r2SCAN predicts that Zn2InGa6 (space group P4/mmm) has a Zn 3d partial density of states at the Fermi level per eV per Zn atom of 0.011, an In 5s partial density of states at the Fermi level per eV per In atom of 0.12, an In 5p partial density of states at the Fermi level per eV per In atom of 0.42, a Ga 4s partial density of states at the Fermi level per eV per Ga atom of 0.12 and a Ga 4p partial density of states at the Fermi level per eV per Ga atom of 0.29.
r2SCAN predicts that CuPS3 (space group P4_2/mnm) has an energy spacing of the two uppermost valence bands of 0.00 eV.
r2SCAN+rVV10 gives AgIn2Te4 (space group I-4) a worst-axis resistivity scaling figure of merit ρ0 × λ of 29.2 ×10⁻¹⁶ Ω m².
r2SCAN predicts that Sc6Mg2O (space group Fm-3m) has a dip position in the reflection spectrum of 460 nm and a reflectivity at the bottom of the spectral dip of 37 %.
r2SCAN gives SrMgAl4 (space group P6/mmm) a principal component of the electric field gradient at the strontium site of -1.54 ×10²¹ V/m², an EFG asymmetry (Sr) of 0.00, an unsigned quadrupole coupling constant (QCC) of Sr of 11.4 MHz, a highest NQR transition frequency for Sr of 1.90 MHz, a principal component of the electric field gradient at the magnesium site of -0.05 ×10²¹ V/m² and an EFG asymmetry (Mg) of 0.00.
r2SCAN predicts that Tl2Ca4O6(CO3) (space group Imm2) has a thallium 6s occupation number per atom of 0.8, an occupied Tl 6s band centre relative to the VBM of -5.28 eV, a thallium 6p occupation number per atom of 0.8, an occupied Tl 6p band centre relative to the VBM of -3.00 eV, a carbon 2p occupation number per atom of 1.3 and an occupied C 2p band centre relative to the VBM of -6.88 eV.
r2SCAN predicts that Ti2Mo5 (space group R-3m) (remark: metallic, and in good metals electrons carry most of the heat) has a B/G ratio of 2.99, a speed of longitudinal sound waves of 6.03 km/s, a shear-wave speed cs of 2.90 km/s, a Debye-averaged speed of sound of 3.26 km/s, a θD of 388 K and an amorphous limit of the lattice thermal conductivity of 1.1 W m-1 K-1.
r2SCAN gives gadolinium thiophosphate (space group I4_1/acd) a P–S nearest-neighbor distance of 2.04 Å and a Gd–S nearest-neighbor distance of 2.85 Å.
r2SCAN predicts that green phase Y211 has a splitting between the top valence band and the next same-spin band of 0.00 eV.
r2SCAN gives TiAgAl2 (space group P4/mmm) a 450 nm reflectance of 49 %, a 550 nm reflectance of 51 %, a 633 nm reflectance of 55 % and a 650 nm reflectance of 55 %.
r2SCAN predicts that YZnIn (space group P6_3mc) has a worst-axis resistivity scaling figure of merit ρ0 × λ of 116 ×10⁻¹⁶ Ω m².
r2SCAN+SOC gives Rb2K3TlF6 (space group C2/m) a spin splitting of the valence band of 0.00 meV, a linear-in-k valence-band spin-splitting parameter of 0.00 eV Å, a CB spin splitting of 0.00 meV and a SOC-induced spin-splitting parameter α (conduction band) of 0.00 eV Å.
r2SCAN gives Cu3WSe4 (space group P-43m) an atomic volume of 22 Å³ per atom.
r2SCAN gives MgCu2 (space group P6_3/mmc) a principal component of the electric field gradient at the magnesium site of -0.41 ×10²¹ V/m², an EFG asymmetry (Mg) of 0.00, an unsigned quadrupole coupling constant (QCC) of Mg of 1.97 MHz and a highest NQR transition frequency for Mg of 0.590 MHz.
r2SCAN+U predicts that Ba2NiTeO6 (space group Fm-3m) has a B/G ratio of 1.74, a speed of longitudinal sound waves of 5.86 km/s, a shear-wave speed cs of 3.35 km/s, a Debye-averaged speed of sound of 3.72 km/s, a θD of 466 K and an amorphous limit of the lattice thermal conductivity of 1.2 W m-1 K-1.
r2SCAN gives CsAg(SeO4)2 (space group C2/m) an energy above the hull (EAH) of 31 meV atom⁻¹, an atomization energy per atom of 3.39 eV/atom and a D_calc of 4.31 g/cm³.
r2SCAN predicts that Lu4Zr3O12 (space group P1) has a formation energy of -3.8 eV/atom.
r2SCAN+U gives NdCu3Fe4O12 (space group Im-3) a density of states effective mass for electrons of 27 mₑ, an effective conduction band density of states (300 K) of 3.6e+21 cm^-3, a CB1–CB2 separation within the CBM spin channel of 0.00 eV, a hole effective mass mh* of 2.3 mₑ, a hole DOS mass mdh of 6.0 mₑ and a Nv at 300 K of 3.7e+20 cm^-3.
r2SCAN+rVV10 shifted to the HSE06 gap predicts that Ag2InGaSe4 (space group I-4) has a refractive index in the long-wavelength limit of 2.72, an optical permittivity ε_opt of 7.38, a n(589 nm) of 2.94, a long-wavelength birefringence of 0.023, a refractive-index anisotropy at 589 nm of 0.113 and a lowest photon energy with direct absorption coefficient α_dir ≥ 1 μm⁻¹ of 1.32 eV.
r2SCAN gives Np4PuS10 (space group I4/m) a modulus of the Np atomic spin moment with SO coupling of 2.80 μB, a modulus of the Pu atomic spin moment with SO coupling of 3.96 μB and a total spin magnetic moment with spin-orbit coupling of 15.35 μB per formula unit.
r2SCAN+rVV10 shifted to the HSE06 gap gives BaLaCl5 (space group C2/c) a lowest photon energy with direct absorption coefficient α_dir ≥ 1 μm⁻¹ of 5.75 eV, a calculated blueshift of the absorption onset from the bandgap of 0.25 eV, a lowest photon energy with direct absorption coefficient α_dir ≥ 10 μm⁻¹ of 6.01 eV, a direct contribution to the absorption coefficient at 589 nm of 0.00 per μm and a photovoltaic efficiency limit of a 0.5 μm film from direct optical transitions of 0.0 %.
r2SCAN+rVV10 shifted to the HSE06 gap predicts that LaPS4 (space group P2_1/m) has a refractive index in the long-wavelength limit of 2.30, an optical permittivity ε_opt of 5.28, a n(589 nm) of 2.40, a long-wavelength birefringence of 0.127, a refractive-index anisotropy at 589 nm of 0.152 and an Abbe no. of 17.
r2SCAN predicts that CrCoSi2 (space group P21) has a Cr local moment of 0.75 μB.
r2SCAN predicts that ZrRuRhIn (space group F-43m) has an atomic volume of 17 Å³ per atom.
r2SCAN gives Mg5Ni6Si (space group Immm) a nickel 3d occupation number per atom of 9.1, a Ni 3d-band center vs. EF (occupied states) of -1.84 eV, a silicon 3p occupation number per atom of 3.5 and a Si 3p-band center vs. EF (occupied states) of -4.40 eV.
r2SCAN predicts that La11Y5O24 (space group C2) has a mean Bader basin volume V_Bader of La of 19.9 Å^3, a mean Bader basin volume V_Bader of Y of 13.5 Å^3 and a mean Bader basin volume V_Bader of O of 16.9 Å^3.
r2SCAN+SOC gives LaMoB4 (space group Pbam) a spin splitting of the valence band of 0.00 meV, a linear-in-k valence-band spin-splitting parameter of 0.00 eV Å, a CB spin splitting of 0.00 meV and a SOC-induced spin-splitting parameter α (conduction band) of 0.00 eV Å.
r2SCAN gives CaY2In2 (space group P4/mbm) a worst-axis resistivity scaling figure of merit ρ0 × λ of 55.8 ×10⁻¹⁶ Ω m² and a spin polarization P of the electric current of -4 %.
r2SCAN gives MnIn2AlS6 (space group C2/c) a bulk modulus B of 70 GPa.
r2SCAN shifted to the HSE06 gap predicts that Li5SbS3I2 (space group Pnnm) has an index of refraction along a at a wavelength of 589 nm of 2.10, an index of refraction for b-polarized light (589 nm) of 2.19 and a refractive index along the c axis at 589 nm of 2.17.
r2SCAN predicts that Nb6VAl (space group Cmmm) has a worst-axis resistivity scaling figure of merit ρ0 × λ of 15.6 ×10⁻¹⁶ Ω m² and a spin polarization P of the electric current of 6 %.
r2SCAN+rVV10 gives C3H6Br2Cu2N6 (space group P21/m) a copper 3d occupation number per atom of 9.8, an occupied Cu 3d band centre relative to the VBM of -0.98 eV, a carbon 2p occupation number per atom of 1.8, an occupied C 2p band centre relative to the VBM of -7.66 eV, a nitrogen 2p occupation number per atom of 3.7 and an occupied N 2p band centre relative to the VBM of -5.82 eV.